DFT results

Crystal  System  Theory  Remark  Electric quadrupole coupling constant C_Q of the O-17 nucleus [MHz]
amorphous InGaZnO4  O atom (bonded to 3 Ga; 3.76 Å from the defect) at interstitial H (charge +1; as a hydroxyl; nearest metals Ga at 2.5 Å, In at 2.6 Å, In at 2.7 Å, In at 2.9 Å and Ga at 2.9 Å)  HSE06 on r2SCAN geometries  such values missed their lab check; a learned potential made the glass; includes a lasting rearrangement of the glass  5.11